First-principles data

Calculations on rs-ZnO with 2.08% Si and 2.08% charge-compensating vacancies on the cation sites (stress-free, one quasi-random Zn46SiO48 cell) with LDA (remark: not checked against measurements) yield an a lattice parameter of 4.205 Å.
Calculations on planar-constrained hexagonal h-AlN with 8.33% of the cations replaced by Mg and 8.33% by Zr (clamped to the wurtzite phase's (0001) plane at -2% biaxial strain, one quasi-random Al40Mg4Zr4N48 cell) with LDA (remark: not checked against measurements) yield an a lattice parameter of 3.095 Å and a unit-cell edge c of 4.545 Å.
Calculations on ZB AlN containing 8.33% boron and 8.33% gadolinium (cation basis) (stress-free, one quasi-random Al40B4Gd4N48 cell) with PBEsol (remark: not checked against measurements) yield an a lattice parameter of 4.391 Å.
Calculations on perovskite-type BaZrO3 co-doped on the Zr sublattice with 1 In and 1 Nb per 8 formula units (lowest arrangement found, stress-free, space group P-1, pseudocubic axes a ≤ b ≤ c) with LDA (remark: not checked against measurements; its symmetry isn't settled) yield a unit cell parameter a of 4.125 Å, a b of 4.136 Å, a cell parameter along the c axis of 4.145 Å, a cell volume divided by the number of formula units of 70.72 Å^3, an average bond angle at anions shared by neighboring octahedra of 171.8 deg and a maximum deviation of the cell angles from 90° of 0.1 deg.
With HSE06, we obtain for magnesium- and silicon-codoped wurtzite Al0.67Sc0.33N, with 2.08% and 2.08% of cation sites occupied, respectively (stress-free, one quasi-random Al30Sc16SiMgN48 cell) (remark: not checked against measurements) an a lattice parameter of 3.263 Å and a unit-cell edge c of 5.001 Å.
With LDA, we obtain for perovskite CaTiO3 with 4 Ca replaced by La and 4 Ti by Sc in a supercell of 8 formula units (one quasi-random cell, stress-free, space group P1, pseudocubic axes a ≤ b ≤ c) (remark: not checked against measurements) a unit cell parameter a of 3.880 Å, a b of 3.891 Å, a cell parameter along the c axis of 3.893 Å and a cell volume divided by the number of formula units of 58.77 Å^3.
With PBEsol, we obtain for h-BN-like ZnO with 2.08% Zr and 2.08% compensating vacancies on the cation sublattice, constrained to be planar (stress-free, one quasi-random Zn46ZrO48 cell) (remark: not checked against measurements) an a lattice parameter of 3.417 Å and a unit-cell edge c of 4.491 Å.
Calculations on wurtzite ZnS with Cd on 8.33% of the cation sites (stress-free, one quasi-random Zn44Cd4S48 cell) with r2SCAN+rVV10 (remark: not checked against measurements) yield an a lattice parameter of 3.819 Å and a unit-cell edge c of 6.267 Å.